Simulation summary

monoclinic gallium(III) oxide, nearest-neighbor Hf_Ga–Zn_Ga pair, charge +1, spin 1/2, on the Ga site with 4 O at a mean 1.84 Å and the Ga site with 6 O at a mean 2.00 Å, about C1 symmetry, nucleus: Hf with 6 O at 1.97 to 2.18 Å, part of the defect, 4.7 Å from the atom with the most spin; r²SCAN on HSE06 geometries (remark: the isotropic part lacks core polarization); A_iso(¹⁷⁷Hf): -0.12 MHz; ¹⁷⁷Hf anisotropic hyperfine parameter b (A∥ = a + 2b): 0.10 MHz
splitting of surface-bound SiH₂I₂ into adsorbed SiH₂I and one iodine adatom on the silicon-terminated (111) face of CoSi₂ precovered with 5.4 cobalt atoms per square nanometer, in-plane cell area 1.12 nm²; RPBE//rev-vdW-DF2 (remark: an adsorbed state may be short-lived; it may split as it lands; the saddle has no imaginary mode on a rigid slab; the barrier may be too low, as DFT didn't follow the whole path; an earlier saddle may be higher); E_a from the adsorbed reactant: 0.16 eV
aqueous-phase oxidation of the germanium–hydrogen bond of Ge(GeH₃)F₂-H, a cluster representing germanium, by peroxyacetic acid, reactants plus 3 explicit H2O, etchant conc. 1 M, multistep oxidative route; ωB97M-V/C-PCM//B3LYP-D4 (remark: this method missed its lab check; in ωB97M-V/SMD it lies below a neighboring minimum, so is no barrier from that side); free energy of TS1 (Ge–O formation with H transfer) relative to the isolated reactants at 25 °C: 35.1 kJ mol⁻¹
reaction Ir(Cp)* → Ir* + (Cp)* on Ir(111) precovered with 3.9 N per nm², in-plane cell area 1.03 nm²; rev-vdW-DF2 (remark: this method puts whole depositions too far uphill); reaction energy at infinite separation of the adsorbed species: 1.23 eV
tetragonal HfO₂:Y,W (P42/nmc, 6.25% Y and 3.12% W relative to all cations), σ = 0, single SQS configuration, Hf₂₉Y₂WO₆₄; PBEsol (remark: not checked against measurements; the tetragonal cell has distorted in this method); shortest lattice parameter of the pseudocubic cell: 5.089 Å; middle pseudocubic lattice parameter: 5.105 Å; longest pseudocubic lattice constant: 5.115 Å
transition state for protolytic cleavage in the gas-phase reaction of VOCl₃ and HN(CH₃)₂ to form VO(N(CH₃)₂)Cl₂ plus HCl, singlet reaction channel; ωB97X-D3(BJ); distance between the H and Cl atoms of the bond being made: 1.49 Å; Mayer's bond order for the nascent hydrogen-chlorine bond: 0.64
InAs(110) at zero adsorbate coverage, etch step (*As)2(*AsBr)InBr → the surface without it + InBr(g) (InBr leaving; once the site has reacted with 1 Br2), surface area of 1.57 nm² per cell; rev-vdW-DF2//r²SCAN+rVV10 (remark: not checked against measurements); ΔE_r for forming the separated products: 1.80 eV
MgZnSe2 in P-4m2, Sn on Se's site, an ordered alloy; DD-RSH-CAM; ZPL energy for electron capture by the +1 charge state: 1.97 eV; lattice relaxation energy for electron capture by the +1 charge state: 0.66 eV; average phonon energy for electron capture in charge state +1: 22 meV; lower bound on the Huang–Rhys factor S for electron capture in charge state +1: 29.8; classical NMP barrier (e⁻ capture, initial charge state +1): 0.66 eV; peak emission energy E_em for electron capture at charge +1 (if radiative): 1.31 eV
orthorhombic Hf0.5Zr0.5O2(100) on amorphous SiO2, O atom (bonded to 2 Hf at 2.14 to 2.30 Å and 2 Zr at 2.21 to 2.33 Å; 4.6 Å from the defect's centre; 2.3 Å into the orthorhombic Hf0.5Zr0.5O2 from the interface) at an O vacancy (charge 0; 1.9 Å into the amorphous SiO2 from the interface) in a stack; HSE06 ΔSCF (remark: atoms' shifts narrowly missed their lab check; one small model of the interface; the alloy is an ordered stand-in); chemical shift of the O 1s line relative to its mean in defect-free orthorhombic Hf₀.₅Zr₀.₅O₂: 0.10 eV
acetic acid adsorbed on GaAs(100)-(2×2), ending in As-S pairs, molecularly adsorbed at 0.78 per nm²; r²SCAN+rVV10; substrate deformation energy E_def,sub: 0.03 eV; adsorbate deformation energy: 0.04 eV; interaction energy between the deformed adsorbate and the deformed surface: -0.80 eV; E_c^nl contribution to E_ads: -0.23 eV
Si(100)-(2×1), with one OH and one H on each dimer, and every OH on the same side of the row, N atom (in a molecule with no bond to the surface; bonded to 2 C; accepting an H bond from O) of intact adsorbed imidazole, coverage 0.85 per nm²; PBEsol ΔSCF on r²SCAN+rVV10 geometries (remark: the surface is metastable, as it has a lower form); BE(N 1s) relative to E_vac of the surface prior to adsorption (single-line experimental calibration): 404.28 eV
the aqueous cleavage of the Zr-O bond of ZrF3-OSi(OH)3 (a cluster model of a silicate of Zr) by F⁻, 3 further explicit waters, etchant at 1 mol/L, a path on which the metal first binds the new group; ωB97M-V/C-PCM//B3LYP-D4 (remark: this method missed its lab check; includes the metal's uptake of water; the metal may hold too few waters; forms with a further bridge, which can be much lower, were left out); free energy of the pre-reaction complex with respect to the isolated reactants at 25 °C: -133.2 kJ mol⁻¹; ΔG‡(TS1) vs. separated reactants (Zr–F formation, 25 °C): -99.6 kJ mol⁻¹; free energy of intermediate 1 (bond not yet cleaved, new ligand other than water bound to the metal) at 25 °C with respect to the separated reactants: -159.9 kJ mol⁻¹; ΔG‡ of TS2 (2 H transfers) measured from the separated reactants at 25 °C: -114.7 kJ mol⁻¹; ΔG of the second intermediate vs. separated reactants (bond intact, new ligand other than H2O on the metal, 25 °C): -131.1 kJ mol⁻¹; Gibbs free energy of the product complex relative to the separated reactants at 25 °C: -138.1 kJ mol⁻¹
amorphous indium gallium zinc oxide with an atomic ratio of In:Ga:Zn = 3:2:1, Ga atom (bonded to 5 O at 1.88 to 2.11 Å), defect-free quenched configuration #3; r²SCAN with semicore states (remark: such values missed their lab check; a learned potential made the glass); C_Q(⁷¹Ga): 5.7 MHz
hexagonal V₂AlC (vanadium aluminum carbide) in No. 194, Cd hopping between interstitial positions; r2SCAN (remark: not checked against measurements); barrier to migration parallel to the (001) plane: 0.27 eV; upper bound on the migration barrier for three-dimensional diffusion: 8.02 eV; dissolution energy of Cd at the rate-limiting saddle point (reference: bulk cadmium): 5.09 eV
SiH₄* + Cl* → SiH₃* + HCl* on Si-terminated tetragonal WSi₂(112) at a precoverage of 8.0 Cl/nm², in-plane cell area 1.24 nm²; harmonic transition-state theory on r²SCAN+rVV10//rev-vdW-DF2 (remark: the same calculation in rev-vdW-DF2 missed its lab check on clean surfaces' barriers; the surface itself rearranges; the layer rearranges into a lower form than its reference; the layer has a lower arrangement that the search missed; the barrier may be too high, as the path starts above the reactants' lowest state; the layer rearranges into a higher form than its reference, and a lower one may exist; may include a further rebuilding of the surface); log10 of the forward rate constant in site⁻¹ s⁻¹ at 200 °C and unit coverages: -8.1; log10 of the forward rate constant in site⁻¹ s⁻¹ at 300 °C and unit coverages: -4.7; log10 of the forward rate constant in site⁻¹ s⁻¹ at 400 °C and unit coverages: -2.3
hydroxylated anatase TiO₂(001) at a terminal OH coverage of 4.7 nm⁻², C atom (in CH3O3S; bonded to 3 H and S) of reacted MeSO3H (split into CH3O3S (on Ti) and H (on O)), adsorption density 0.78 nm⁻²; r²SCAN ΔSCF on r²SCAN+rVV10 geometries (remark: its lab check passed, but had no case like this; the real surface's full reconstruction is left out; other products may be lower); BE(C 1s) relative to E_vac of the surface prior to adsorption (single-line experimental calibration): 291.62 eV
amorphous La2Si2O7, reaction Si-O + HBr → Si-Br + H-O of one molecule with one Si-O bond, at one 1.66 Å bond picked as typical, with the attacked Si bonded to 4 O, and the leaving O to 2 Si at an angle of 118° to the bond; rev-vdW-DF2 on r²SCAN+rVV10 geometries (remark: the same calculation in r2SCAN+rVV10 missed its lab check on reaction energies; a learned potential made the glass; other bonds change too; the search is unsure in glasses with a metal); net reaction energy E_rxn (reference: molecule in vacuum and empty glass matrix, negative values favorable): 1.02 eV
α-aluminum oxide in No. 167, Re_Al center, overall spin moment 1 μB when the defect charge is -1, 0 μB when it is -2; DD-r²SCAN + one-dimensional multiphonon theory with HSE06 coupling (remark: such values missed their lab check badly, and real capture can be far faster); σ_n (direct multiphonon, 300 K, q = -1): 2.6e-19 cm²
pristine (0001) facet of hexagonal-phase La₂O₃, surface O atom (bonded to 4 La; 0.8 Å below the adsorbate-free surface's top heavy atom) beside intact adsorbed acetic acid, adsorption density 0.83 nm⁻²; r²SCAN ΔSCF on r²SCAN+rVV10 geometries (remark: its lab check passed, but had no case like this; at best metastable, as a reacted form is lower; a little less sure, as it converged slowly); BE(O 1s) relative to E_vac of the surface prior to adsorption (single-line experimental calibration): 533.05 eV
[Ni(C₃H₄N₂)₂(OH)(H₂O)₃]⁺ dissolved in water, octahedral, triplet, ligand bound by 2 ring N, protonated at ring N ×2; ligand, in any protonation state: imidazole; ωB97M-V/SMD//B3LYP-D4 with no outer waters; HOMO energy: -9.111 eV; E_LUMO (possibly a diffuse state): 0.645 eV; implicit-solvent free energy of solvation: -283.2 kJ mol⁻¹; dipole moment μ about the centre of mass: 9.54 D
the aqueous conversion of [TeO(C6H5O7)(OH)3]²⁻ (octahedral, singlet, ligand bound by 1 alcohol O and 1 carboxyl O, protonated at carboxyl O) to [TeO(C6H4O7)(OH)2]²⁻ (octahedral, singlet, ligand bound by 1 alcohol O and 2 carboxyl O), balanced by liquid water; ligand, in any protonation state: citrate; ωB97M-V/SMD//B3LYP-D4 with no outer waters (remark: not checked against measurements); standard-state Gibbs free energy change (25 °C): 8.9 kJ mol⁻¹
cubic Nb (niobium) in No. 229, La dissolved; PBEsol on r²SCAN geometries (remark: the same calculation in r2SCAN missed its lab check on differences between solutes); Q_vac (equilibrium, from the most stable site): 3.04 eV
polar orthorhombic (Pca21) HfO2 with Sc on 6.25% of the cation sites and compensating vacancies on 1.56% of the O sites, clamped to the polar phase's (111) plane at +1% biaxial strain, in its own lowest orientation, one quasi-random Hf30Sc2O63 cell; r2SCAN (remark: not checked against measurements); shortest lattice parameter of the pseudocubic cell: 5.046 Å; middle pseudocubic lattice parameter: 5.093 Å; longest pseudocubic lattice constant: 5.261 Å
zinc-blende CdTe in F-43m, Na on Cd's site next to a vacancy of Cd, charge -1, atom: Na with 6 Te at 3.08 to 3.84 Å and 2 Cd at 3.42 Å, part of the defect; HSE06 ΔSCF on r²SCAN geometries (remark: such values missed their lab check, which had only other elements); Na 1s binding energy minus that of sodium substituting for cadmium in charge state -1: 0.95 eV
isolated Au adatom at a close-packed step edge of Pt(100); RPBE; step-foot site energy referenced to the terrace: -0.010 eV
zinc blende boron phosphide, Gd_B center; DD-RSH-CAM (remark: not converged with the cell's size; 4f levels left out); E(+1/0) - E_VBM: 0.39 eV; E_CBM - E(+1/0): 1.56 eV
layered hexagonal (held flat) AlN with Sr on 4.17% of the cation sites and Ge on 4.17% of the cation sites, stress-free, one quasi-random Al44Sr2Ge2N48 cell; r²SCAN+rVV10 (remark: not checked against measurements); total energy difference with respect to the wurtzite phase: 281.4 meV per formula unit
clean Cu(111), band of the antisymmetric Mo-Cl stretch of Cl bonded to Cu and Mo (one mode per cell) at the reacting site after the step MoO2Cl2 → MoOCl2* + O*, in-plane cell area of 0.9 nm²; PBEsol (remark: such values missed their lab check in r2SCAN+rVV10; the product may have lower forms); harmonic vibrational frequency: 373 cm-1
amorphous indium gallium zinc oxide with an atomic ratio of In:Ga:Zn = 1:3:2, O atom (bonded to 3 Ga and 1 Zn; 3.07 Å from the defect) at an O vacancy holding one H (charge +1; as H on metal; the missing O was bonded to 1 Ga and 3 Zn; nearest metals Zn at 1.9 Å, Zn at 1.9 Å, Ga at 2.4 Å, Zn at 3.0 Å and Ga at 3.4 Å); HSE06 on r²SCAN geometries (remark: such values missed their lab check; a learned potential made the glass); ¹⁷O C_Q: 2.44 MHz
O vacancy with added F near the interface of SiO2 on the polar faces of 4H-SiC (model 3), 0.8 Å into a-SiO₂ from interface 1, SiO₂/4H-SiC(0001) (Si face); HSE06 (remark: one site in one model; the passivant doesn't stay bonded at the defect; not checked against measurements); binding energy (positive if bound) relative to interstitial F 3.1 Å into the amorphous SiO2 (Fermi level at mid-gap of 4H-SiC): 1.36 eV; binding energy (positive if bound) relative to interstitial F 3.1 Å into the amorphous SiO2 (Fermi level at the CBM of 4H-SiC): 0.66 eV
a bilayer of SnSSe (S-Sn-Se from the bottom) on ZrSe2 in AbC BaC stacking, sites lettered from the bottom, anions in capitals, strained to a common lattice; LDA (remark: not checked against measurements; rough, as the gap is nearly or fully closed); E_VBM − E_vac (top side): -5.518 eV; conduction band minimum relative to the top vacuum level: -5.431 eV
amorphous indium gallium zinc oxide with an atomic ratio of In:Ga:Zn = 2:3:1, O atom (bonded to 1 In, 2 Ga and 1 Zn; 2.89 Å from the defect) at interstitial H (charge -1; as a hydroxyl; nearest metals Ga at 2.5 Å, In at 2.7 Å, Ga at 2.9 Å, In at 2.9 Å and Ga at 3.1 Å); LAK on r²SCAN geometries (remark: such values missed their lab check; a learned potential made the glass; metals trap two of the electrons, and in HSE06 such forms are almost never as stable as charge +1); ¹⁷O C_Q: 3.85 MHz